First-principles data

tetragonal BaTiO3(001) thin film (space group P4mm) with rhodium (001) top and bottom electrodes shorted together, 16 cation layers, TiO2-terminated bottom and BaO-terminated top, fcc Rh strained to match the film, abrupt interfaces, single domain, polarization up after spontaneous reversal from down | PBEsol with a finer k-mesh on r²SCAN+rVV10 geometries (remark: the same calculation in HSE06 missed its lab check) | electron Schottky barrier height with polarization pointing away from the interface: 0.33 eV | electron barrier Φ_e at the interface with positive bound polarization charge: 0.62 eV | Φ_p (P pointing away from the interface): 1.50 eV | Φ_p (P pointing toward the interface): 1.21 eV
Pca2_1-phase HfO2(001) slab between two TaN(001) contacts held at the same potential, 8-cation-layer film, NaCl-type TaN coherently strained to it, single domain, atomically abrupt interfaces, cubic fluorite as the polarization reference | HSE06 band edges on the r²SCAN+rVV10 line-up (remark: this method missed its lab check; the electrode is strained by up to 6.4%; an electrode reconstructed) | electron Schottky barrier height with polarization pointing away from the interface: 2.22 eV | electron barrier Φ_e at the interface with positive bound polarization charge: 1.48 eV | Φ_p (P pointing away from the interface): 3.88 eV | Φ_p (P pointing toward the interface): 4.63 eV
short-circuited TaC(111)/ZrO2(001)/TaC(111) capacitor with a polar Pca2_1 film and Ta-terminated electrodes, 8-cation-layer film, NaCl-type TaC coherently strained to it, single domain, atomically abrupt interfaces, cubic fluorite as the polarization reference | PBEsol on r²SCAN+rVV10 geometries (remark: the same calculation in HSE06 missed its lab check) | electron Schottky barrier height with polarization pointing away from the interface: 0.76 eV | electron barrier Φ_e at the interface with positive bound polarization charge: 1.29 eV | Φ_p (P pointing away from the interface): 3.11 eV | Φ_p (P pointing toward the interface): 2.57 eV
wurtzite-phase Al0.67Sc0.33N (0001) layer between two grounded Hf-terminated HfN (111) contacts, 8-cation-layer film, minority cations ordered in zigzag chains, NaCl-type HfN electrodes strained to the film's lattice, monodomain, sharp interfaces | r²SCAN+rVV10 (remark: the same calculation in HSE06 missed its lab check; a band edge is near the Fermi level in r2SCAN+rVV10, so carriers may spill into the film) | electron Schottky barrier height with polarization pointing away from the interface: 0.69 eV | electron barrier Φ_e at the interface with positive bound polarization charge: 0.24 eV | Φ_p (P pointing away from the interface): 2.49 eV | Φ_p (P pointing toward the interface): 2.95 eV
tetragonal KNbO3(001) thin film (space group P4mm) with palladium (001) top and bottom electrodes shorted together, 16 cation planes thick, ending in NbO2 below and KO above, fcc Pd strained to fit the film, abrupt single-domain model, polarized toward the top interface | spin-polarized r²SCAN+rVV10 on geometries relaxed without spin (remark: the same calculation in HSE06 missed its lab check; carriers spilled into the film in r2SCAN+rVV10, so barriers and fields reflect a pinned band edge, not the interface) | electron Schottky barrier height with polarization pointing away from the interface: -0.06 eV | electron barrier Φ_e at the interface with positive bound polarization charge: 0.49 eV | Φ_p (P pointing away from the interface): 2.05 eV | Φ_p (P pointing toward the interface): 1.50 eV
short-circuited metal-ferroelectric-metal capacitor of P4mm KNbO3(001) with NbO2-terminated SrNbO3(001) as the metal, 17 cation planes thick, ending in KO, cubic perovskite SrNbO3 strained to fit the film, abrupt single-domain model, polarity named as it started | LDA on r²SCAN+rVV10 geometries (remark: the same calculation in HSE06 missed its lab check; the film lost most of its polarization as it relaxed; sensitive to the k-mesh; carriers spilled into the film in r2SCAN+rVV10, so barriers and fields reflect a pinned band edge, not the interface; rough, as the potential in the film isn't linear) | electron Schottky barrier height with polarization pointing away from the interface: -0.49 eV | electron barrier Φ_e at the interface with positive bound polarization charge: -0.49 eV | Φ_p (P pointing away from the interface): 1.98 eV | Φ_p (P pointing toward the interface): 1.97 eV
a shorted capacitor of tetragonal (P4mm) KNbO3 (001) between TiN(001) electrodes, 17 cation planes thick, ending in NbO2, rock-salt TiN strained to fit the film, abrupt single-domain model | PBEsol with a finer k-mesh on r²SCAN+rVV10 geometries (remark: the same calculation in HSE06 missed its lab check; the electrode is strained by up to 6.0%; sensitive to the k-mesh; carriers spilled into the film in r2SCAN+rVV10, so barriers and fields reflect a pinned band edge, not the interface) | electron Schottky barrier height with polarization pointing away from the interface: -0.26 eV | electron barrier Φ_e at the interface with positive bound polarization charge: -0.33 eV | Φ_p (P pointing away from the interface): 1.80 eV | Φ_p (P pointing toward the interface): 1.88 eV
short-circuited TiN(111)/Hf0.5Zr0.5O2(001)/TiN(111) capacitor with a polar Pca2_1 film and Ti-terminated electrodes, NaCl-type TiN strained onto a cation-ordered film of 6 cation planes, sharp-interface monodomain model, polarization relative to the cubic CaF₂-type structure | PBEsol with a finer k-mesh on r²SCAN+rVV10 geometries (remark: the same calculation in HSE06 missed its lab check; the film is so thin that its interfaces distort its middle; the film became distorted at an interface) | electron Schottky barrier height with polarization pointing away from the interface: 0.66 eV | electron barrier Φ_e at the interface with positive bound polarization charge: 0.36 eV | Φ_p (P pointing away from the interface): 3.30 eV | Φ_p (P pointing toward the interface): 3.59 eV
CoSi2(001)/Pca2_1-Hf0.5Zr0.5O2(001)/CoSi2(001) junction in short circuit with Co termination of both electrodes, 8-cation-layer single-domain film, chemically ordered alloy, fluorite-type CoSi2 electrodes strained to match it, atomically abrupt interfaces, cubic fluorite as the polarization reference | RPBE on r²SCAN+rVV10 geometries (remark: the same calculation in HSE06 missed its lab check; the electrode is strained by up to 5.1%) | electron Schottky barrier height with polarization pointing away from the interface: 1.42 eV | electron barrier Φ_e at the interface with positive bound polarization charge: 2.51 eV | Φ_p (P pointing away from the interface): 2.76 eV | Φ_p (P pointing toward the interface): 1.67 eV
tetragonal PbTiO3(001) thin film (space group P4mm) with platinum (001) top and bottom electrodes shorted together, 25 cation planes thick, ending in TiO2, fcc Pt strained to fit the film, abrupt single-domain model | PBEsol on r²SCAN+rVV10 geometries (remark: the same calculation in HSE06 missed its lab check; a band edge may be pinned at the Fermi level) | electron Schottky barrier height with polarization pointing away from the interface: 0.70 eV | electron barrier Φ_e at the interface with positive bound polarization charge: 0.27 eV | Φ_p (P pointing away from the interface): 0.99 eV | Φ_p (P pointing toward the interface): 1.43 eV
short-circuited Al(111)/wurtzite Al0.67Sc0.33N(0001)/Al(111) capacitor, 8 cation planes thick, ordered alloy with zigzag chains of the rarer cation, fcc Al strained to fit the film, abrupt single-domain model, with 1/3 N removed and 1/3 O added for each outermost cation at its top interface, polarized toward the top interface | HSE06 band edges on the r²SCAN+rVV10 line-up (remark: this method missed its lab check; an electrode reconstructed) | electron Schottky barrier height with polarization pointing away from the interface: 1.26 eV | electron barrier Φ_e at the interface with positive bound polarization charge: 0.78 eV | Φ_p (P pointing away from the interface): 2.88 eV | Φ_p (P pointing toward the interface): 3.36 eV
shorted ZrO2 FeCAP (Pca21 phase, (001) orientation) with RuAl(110) on both sides, monodomain ferroelectric 8 cation layers thick, CsCl-phase RuAl strained to be commensurate with it, sharp interfaces, zero of polarization at cubic fluorite | PBEsol with a finer k-mesh on r²SCAN+rVV10 geometries (remark: the same calculation in HSE06 missed its lab check) | electron Schottky barrier height with polarization pointing away from the interface: 1.34 eV | electron barrier Φ_e at the interface with positive bound polarization charge: 1.52 eV | Φ_p (P pointing away from the interface): 2.50 eV | Φ_p (P pointing toward the interface): 2.33 eV
short-circuited metal-ferroelectric-metal capacitor of P4mm BaTiO3(001) with RuO2-terminated SrRuO3(001) as the metal, monodomain ferroelectric of 17 cation planes with BaO terminations, biaxially strained by -2%, cubic-perovskite-type SrRuO3 epitaxially strained to it, atomically sharp interfaces | PBEsol on r²SCAN+rVV10 geometries (remark: the same calculation in HSE06 missed its lab check; sensitive to spin; carriers spilled into the film in r2SCAN+rVV10, so barriers and fields reflect a pinned band edge, not the interface) | electron Schottky barrier height with polarization pointing away from the interface: 0.97 eV | electron barrier Φ_e at the interface with positive bound polarization charge: -0.19 eV | Φ_p (P pointing away from the interface): 0.88 eV | Φ_p (P pointing toward the interface): 2.04 eV
tetragonal KNbO3(001) thin film (space group P4mm) with aluminum (001) top and bottom electrodes shorted together, 16 cation planes thick, ending in NbO2 below and KO above, fcc Al strained to fit the film, abrupt single-domain model, polarized toward the top interface | RPBE on r²SCAN+rVV10 geometries (remark: the same calculation in HSE06 missed its lab check; an electrode reconstructed; sensitive to the k-mesh; carriers spilled into the film in r2SCAN+rVV10, so barriers and fields reflect a pinned band edge, not the interface) | electron Schottky barrier height with polarization pointing away from the interface: -0.43 eV | electron barrier Φ_e at the interface with positive bound polarization charge: -0.35 eV | Φ_p (P pointing away from the interface): 2.07 eV | Φ_p (P pointing toward the interface): 1.99 eV
short-circuited capacitor of tetragonal P4mm PbTiO3(001) with Rh-terminated RhAl(001) electrodes, 16 cation planes thick, ending in TiO2 below and PbO above, CsCl-type RhAl strained to fit the film, abrupt single-domain model, polarized toward the top interface | RPBE on r²SCAN+rVV10 geometries (remark: the same calculation in HSE06 missed its lab check; the electrode is strained by up to 7.8%) | electron Schottky barrier height with polarization pointing away from the interface: 0.85 eV | electron barrier Φ_e at the interface with positive bound polarization charge: 0.55 eV | Φ_p (P pointing away from the interface): 0.92 eV | Φ_p (P pointing toward the interface): 1.21 eV
tetragonal BaTiO3(001) thin film (space group P4mm) with silver (001) top and bottom electrodes shorted together, 17 cation planes thick, ending in BaO, fcc Ag strained to fit the film, abrupt single-domain model | PBEsol with a finer k-mesh on r²SCAN+rVV10 geometries (remark: the same calculation in HSE06 missed its lab check; sensitive to the k-mesh) | electron Schottky barrier height with polarization pointing away from the interface: 1.18 eV | electron barrier Φ_e at the interface with positive bound polarization charge: 0.50 eV | Φ_p (P pointing away from the interface): 0.62 eV | Φ_p (P pointing toward the interface): 1.31 eV